{"formula": "GeS₄Sn", "sg": "I-4, tetragonal", "case": "1/1 SL", "xc": "HSE06", "volume [Å³/atom]": 27.0}
{"formula": "Cs2Pb2AsP", "sg": "R3m", "case": "1 + 1 superlattice", "xc": "PET-OMAD-S (machine-learned potential)", "volume [Å³/atom]": 35.4}
{"formula": "Rh4Co2Al3Pt3", "sg": "Cmmm", "case": "1 + 1 superlattice", "xc": "PBEsol", "density [g/cm³]": 12.32, "mean distance to the nearest neighbour [Å]": 2.527, "lattice constant a [Å]": 3.898, "lattice constant b [Å]": 11.69, "lattice constant c [Å]": 7.070, "mean distance from Al to its 8 nearest neighbours [Å]": 2.548}
{"formula": "Ni3GeTe2", "case": "sheet", "xc": "LDA", "remark": "doubtful: it includes the strain energy of another functional's geometry", "formation energy [eV/atom]": -0.25}
{"formula": "Al₂CoNiTi", "sg": "Pc, monoclinic", "case": "2/2 SL", "xc": "PBEsol", "mean distance from Co to its 12 nearest neighbours [Å]": 2.613, "mean distance from Ni to its 12 nearest neighbours [Å]": 2.620}
{"formula": "LuY", "sg": "P-3m1, trigonal", "case": "2/2 SL", "xc": "r2SCAN+SOC", "volume [Å³/atom]": 31.1}
{"formula": "CoMn₂Pd", "sg": "R-3m, rhombohedral", "xc": "r2SCAN", "computed band gap [eV]": 0.00}
{"formula": "HfZrTeSe", "sg": "Pm", "case": "1 + 1 superlattice", "xc": "optB86b-vdW", "remark": "doubtful: it includes the strain energy of another functional's geometry", "formation energy [eV/atom]": -0.97}
{"formula": "tetragonal Al₃Zr", "xc": "PBEsol", "density of states within about 0.4 eV of the Fermi level [states/eV per atom]": 0.271}
{"formula": "HfZrNi2Si4", "sg": "P4mm", "xc": "MACE-MPA-0 (machine-learned potential)", "bulk modulus [GPa]": 135}
{"formula": "ScCoC2", "sg": "Amm2", "xc": "r2SCAN", "volume [Å³/atom]": 10.4}
{"formula": "CoNiPt2", "sg": "Pmmm", "case": "1 + 1 superlattice", "xc": "EAM (force field)", "shear modulus (Hill average) [GPa]": 60.90, "Young's modulus (Hill average) [GPa]": 167.5, "Poisson's ratio (Hill average)": 0.375, "longitudinal speed of sound in a polycrystal [km/s]": 4.294, "transverse speed of sound in a polycrystal [km/s]": 1.919, "elastic Debye temperature [K]": 275.9}
{"formula": "ZrSnPt2S2Se6", "sg": "Pm", "case": "1 + 1 superlattice", "xc": "r2SCAN+rVV10", "remark": "doubtful: it includes the strain energy of another functional's geometry", "formation energy [eV/atom]": -0.74}
{"formula": "HfTiPd6", "sg": "P4/mmm", "case": "1 + 1 superlattice", "xc": "LDA", "density of states within about 0.4 eV of the Fermi level [states/eV per atom]": 0.738}
{"formula": "Mg2NiAl", "sg": "P63/mmc", "xc": "HSE06", "formation energy [eV/atom]": -0.25}
{"formula": "GaPO4", "sg": "I-4", "xc": "PBEsol", "onset of strong absorption (10 per μm) [eV]": 6.130, "reflectance at 589 nm [%]": 5.632, "refractive index at 589 nm": 1.622, "extinction coefficient at 589 nm": 0.000, "refractive index at 193 nm": 2.059, "extinction coefficient at 193 nm": 0.280, "experiment": "GaPO4 (quartz type, P3121): refractive index 1.603 (at 589 nm)"}
{"formula": "GePTe₂Y₄", "sg": "Cmmm, orthorhombic", "xc": "PET-MAD-S 1.6 (machine-learned potential)", "formation energy [eV/atom]": -1.48}
{"formula": "CaPdAlGe", "sg": "R3m", "xc": "vdW-DF3-opt1", "computed band gap [eV]": 0.00}
{"formula": "Ba2Ca2Mg3Cd", "sg": "Fmmm", "case": "1 + 1 superlattice", "xc": "PET-OMat-S (machine-learned potential)", "elastic Debye temperature [K]": 197.8}
{"formula": "La₂Si₂TiZr", "sg": "P-4m2, tetragonal", "xc": "MACE-MPA-0 (machine-learned potential)", "formation energy [eV/atom]": -0.60}
{"formula": "MnO₂Se₂Sr₂Zn", "sg": "P3m1, trigonal", "xc": "r2SCAN", "mean electron effective mass [m_e]": 0.21}
{"formula": "Fe₃Mn", "sg": "P4/mmm, tetragonal", "xc": "MEAM (force field)", "volume [Å³/atom]": 11.8}
{"formula": "Tl₆Zr", "sg": "Fm-3m, cubic", "xc": "PBEsol", "density of states within about 0.4 eV of the Fermi level [states/eV per atom]": 0.527}
{"formula": "AgAlBrGaS₃", "sg": "Cm, monoclinic", "case": "1/1 SL", "xc": "r2SCANh", "computed band gap [eV]": 2.69}
{"formula": "BaNi₂Sn₂Sr", "sg": "P2₁/m, monoclinic", "case": "2/2 SL", "xc": "SevenNet-0 (machine-learned potential)", "formation energy [eV/atom]": -0.48}
{"formula": "AgAsMg", "sg": "P4/nmm, tetragonal", "xc": "PET-OMAD-S (machine-learned potential)", "formation energy [eV/atom]": -0.31}
{"formula": "AsCs₂Cu₃KP", "sg": "R3m, rhombohedral", "xc": "TPSSh", "computed band gap [eV]": 1.97}
{"formula": "Cr₄HfTa", "sg": "F-43m, cubic", "xc": "PBEsol", "highest zone-centre vibration of the computed cell [cm⁻¹]": 399.6, "Poisson's ratio (Hill average)": 0.330, "longitudinal speed of sound in a polycrystal [km/s]": 5.583, "transverse speed of sound in a polycrystal [km/s]": 2.814, "elastic Debye temperature [K]": 391.1}
{"formula": "Ca6Mg2CN", "sg": "P4/mmm", "case": "2 + 2 superlattice", "xc": "HSE06", "formation energy [eV/atom]": -0.08}
{"formula": "BiLuO₂Y", "sg": "Cmme, orthorhombic", "case": "2/2 SL", "xc": "HSE06", "computed band gap [eV]": 0.00}
{"formula": "Ga₂S₂Te", "sg": "I4₁md, tetragonal", "xc": "PBEsol", "onset of strong absorption (10 per μm) [eV]": 2.452, "reflectance at 589 nm [%]": 29.02, "refractive index at 589 nm": 3.335, "extinction coefficient at 589 nm": 0.040, "refractive index at 193 nm": 1.955, "extinction coefficient at 193 nm": 1.999}
{"formula": "Al₆AsN₃P₂", "sg": "Pm, monoclinic", "xc": "WC", "density of states within about 0.4 eV of the Fermi level [states/eV per atom]": 0.048}